Calculated properties

According to DFT (PBEsol), GaLuSSe₂TeZn (space group P1, no. 1) has a direction-averaged hole mass mh (harmonic mean) of 0.404 m_e, a G_VRH of 11.75 GPa, a Hill Young's modulus EH of 31.32 GPa, a ν (Hill average) of 0.333 and a polycrystalline longitudinal sound velocity of 2.871 km/s.
At the r2SCAN meta-GGA level, AgLiO₆Ta₂ (space group R3, no. 146) (remark: doubtful) shows a direction-averaged hole mass mh (harmonic mean) of 1.871 m_e.
According to r2SCAN meta-GGA, ZnAlGaSe4 (space group I-4) has a direction-averaged hole mass mh (harmonic mean) of 0.383 m_e.
At the DFT-LDA level, Al₄P₃ScSe₃ (space group Pmm2, no. 25) shows a direction-averaged hole mass mh (harmonic mean) of 0.803 m_e.
At the WC level, As₂Cs₂LiNa₃ (space group Pm, no. 6) (remark: doubtful: the gap is so narrow that the bands may be inverted) shows a direction-averaged hole mass mh (harmonic mean) of 0.924 m_e.
According to DFT-LDA, AgCl₆IrRb₂ (space group P3̄m1, no. 164) has a direction-averaged hole mass mh (harmonic mean) of 2.001 m_e.
According to PBEsol+D3(BJ), Al₃AsInSb₃ (space group Cm, no. 8) has a direction-averaged hole mass mh (harmonic mean) of 0.128 m_e.
According to r2SCAN meta-GGA, Ge₃Se₂Sn₂Te₃ (space group Cm, no. 8) has a direction-averaged hole mass mh (harmonic mean) of 0.141 m_e.
At the DFT (PBEsol) level, CdPbSe₂ (space group Pmc2₁, no. 26) shows a direction-averaged hole mass mh (harmonic mean) of 0.553 m_e.
According to GLLB-SC, Hg₂S₃Se₃Zn₄ (space group P3m1, no. 156) has a direction-averaged hole mass mh (harmonic mean) of 0.286 m_e.
According to r2SCAN+D3(BJ)+SOC, Li3H2F (space group P-3m1) has a direction-averaged hole mass mh (harmonic mean) of 1.119 m_e.
At the MGGAC level, Ag₃NbS₄ (space group I4̄3m, no. 217) shows a direction-averaged hole mass mh (harmonic mean) of 1.101 m_e.
According to DFT (PBEsol), As₂Cs₃Na₂Rb (space group P3m1, no. 156) has a direction-averaged hole mass mh (harmonic mean) of 2.301 m_e, a G_VRH of 7.38 GPa, a Hill Young's modulus EH of 18.40 GPa, a single-crystal elastic constant C11 of 27.48 GPa and a single-crystal elastic constant C12 of 10.40 GPa.
According to r2SCAN meta-GGA, HgSeTe₃Zn₃ (space group P3m1, no. 156) (remark: doubtful: the gap is so narrow that the bands may be inverted) has a direction-averaged hole mass mh (harmonic mean) of 0.168 m_e.
At the mBEEF level, KIrSe2 (space group R3m) shows a direction-averaged hole mass mh (harmonic mean) of 0.954 m_e.
At the DFT-LDA level, CaCl₆Cs₂Sr (space group Fm3̄m, no. 225) (remark: doubtful) shows a direction-averaged hole mass mh (harmonic mean) of 1.665 m_e.
According to r2SCAN meta-GGA, Ge₂LuO₇Sc (space group C2, no. 5) (remark: doubtful) has a direction-averaged hole mass mh (harmonic mean) of 2.419 m_e.
According to r2SCAN meta-GGA, GaPtV (space group F4̄3m, no. 216) has a direction-averaged hole mass mh (harmonic mean) of 0.393 m_e.
At the DFT-LDA level, Br₂CdCl₂K₂ (space group C2/m, no. 12) shows a direction-averaged hole mass mh (harmonic mean) of 0.996 m_e, a G_VRH of 10.62 GPa, a Hill Young's modulus EH of 27.51 GPa, a maximum zone-centre vibrational frequency of the computational cell of 244.2 1/cm, a ν (Hill average) of 0.296 and a polycrystalline longitudinal sound velocity of 3.206 km/s.
According to rVV10, GaSeI (space group P21/m) (remark: doubtful) has a direction-averaged hole mass mh (harmonic mean) of 0.493 m_e.
At the rev-vdW-DF2 level, CdPb₃SSe₂Te (space group Cm, no. 8) (remark: doubtful) shows a direction-averaged hole mass mh (harmonic mean) of 0.517 m_e.
According to r2SCAN meta-GGA, CdHg₂MgS₄ (space group Cm, no. 8) has a direction-averaged hole mass mh (harmonic mean) of 0.274 m_e.
At the r2SCAN meta-GGA level, BrCl₃PdRb₂ (space group Amm2, no. 38) (remark: doubtful) shows a direction-averaged hole mass mh (harmonic mean) of 4.079 m_e.
According to PBEsol+U+D4, Se₂TeZn₃ (space group P3m1, no. 156) has a direction-averaged hole mass mh (harmonic mean) of 0.223 m_e, a G_VRH of 26.59 GPa, a Hill Young's modulus EH of 69.72 GPa, a single-crystal elastic constant C11 of 103.2 GPa and a single-crystal elastic constant C12 of 42.99 GPa.
At the vdW-DF-cx level, CsNO₃ (space group R32, no. 155) shows a direction-averaged hole mass mh (harmonic mean) of 3.810 m_e.
According to DFT-LDA, CsRbHOCl (space group P1) (remark: doubtful) has a direction-averaged hole mass mh (harmonic mean) of 2.066 m_e.
At the SCAN level, Ag₂HgS₂Se₂Si (space group Fmm2, no. 42) shows a direction-averaged hole mass mh (harmonic mean) of 0.698 m_e.
At the DFT (PBEsol) level, AgLiMgO₂ (space group C2/m, no. 12) (remark: doubtful) shows a direction-averaged hole mass mh (harmonic mean) of 1.619 m_e.
At the DFT (PBEsol) level, Mg₂O₆SrTe (space group R3̄, no. 148) (remark: doubtful) shows a direction-averaged hole mass mh (harmonic mean) of 2.475 m_e.
At the rev-vdW-DF2 level, Al₂AsPSi₂ (space group Cm, no. 8) shows a direction-averaged hole mass mh (harmonic mean) of 0.269 m_e.
At the r2SCAN meta-GGA level, CsRbPdH2 (space group R3m) (remark: doubtful) shows a direction-averaged hole mass mh (harmonic mean) of 3.622 m_e.
At the r2SCAN+rVV10 level, GaSSeTl (space group C2/m, no. 12) shows a direction-averaged hole mass mh (harmonic mean) of 0.338 m_e.